Calculated properties

LiMn4O8 (P2_12_12_1, orthorhombic) / r²SCAN+U / modulus of rigidity: 67 GPa / Young's modulus (Y): 170 GPa
Y3TaO7 (C2221), (011) surface / r²SCAN / electron affinity at the semilocal level: 2.44 eV / E_vac − E_VBM (semilocal DFT): 6.57 eV